Computed values

With GGA-PBEsol, we obtain for orthorhombic NbAlPb₂O₆ (space group Pmm2, No. 25) a transverse wave speed c_T in a polycrystalline solid of 3.193 km s⁻¹ and a θ_D^el of 459.5 K.
With GGA-PBEsol, we obtain for Mg2Zn2S3Te (space group R3m) (+1.5% biaxial strain in the (0001) plane) (remark: without LO-TO splitting) a highest optical phonon frequency at Γ of 385 1/cm.
With HSE, we obtain for hexagonal TiSiC₂ (space group P6₃mc, No. 186) (-4.5% biaxial strain in the (10-10) plane) a calculated energy gap of 1.65 eV.
Calculations on rhombohedral ZnSiSe₃ (space group R-3, No. 148) with rVV10 yield a ΔH_f of -0.31 eV/atom.
With r²SCAN, we obtain for trigonal ZrNaCsF₆ (space group P312, No. 149) a static dielectric constant ε_0 of 5.2.
Calculations on tetragonal AlGaIn₂Sb₄ (space group P-4m2, No. 115) with SCAN0 yield a calculated energy gap of 1.44 eV.
Calculations on tetragonal TiLaSiGe₂ (space group I-4m2, No. 119) with r²SCAN yield a D_calc of 5.959 g/cm3, a nearest-neighbor distance averaged over all atoms of 2.745 Å, an a of 3.913 Å, a unit-cell parameter c of 13.11 Å and an avg. NN distance at the Si site (8 neighbors) of 2.706 Å.
With HSE, we obtain for monoclinic IrCoCu₂S₄ (space group Pm, No. 6) (remark: doubtful) a calculated energy gap of 1.70 eV.
Calculations on monoclinic ZnCdMg₂O₄ (space group Cm, No. 8) (-0.5% biaxial strain in the (001) plane) with r²SCAN yield a maximum first-shell bond length around cadmium of 2.177 Å and a strain perpendicular to the (001) plane of 0.540 %.
Calculations on AgIn2AlF6 (space group Fm-3m) with HSE06+BSE yield an E_b (lowest direct exciton) of 1.293 eV, a first bright exciton energy E_X of 3.473 eV and a refractive index at 589 nm including excitonic effects of 2.120.
With HISS, we obtain for monoclinic PdPtEu₄ (space group C2/m, No. 12) a magnetic moment per atom of 4.73 μ_B/atom.
Calculations on CdSnS2 (space group C2/m) (+2.4% biaxial strain in the (001) plane, other dimensions held) with r²SCAN yield a frequency of the lowest Γ-point optical mode (negative values denote imaginary frequencies) of -62.90 1/cm.